Calculated properties

formula & symmetry & system & theory & remark & result \\
\hline
HfTi3C2N2 & Pmm2 & +1.5% uniaxial strain along [010] & DFT (PBEsol) & - & near-Fermi-level density of states (DOS, window half-width ≈ 0.2 eV) 0.283 states/eV per atom; E_strain 3.844 meV atom⁻¹; uniaxial stress (+ tensile, − compressive) 8.034 GPa \\
Mo2SSe3 & - & isolated sheet & DFT (PBEsol) & doubtful & conduction band minimum below the vacuum level 3.7 eV \\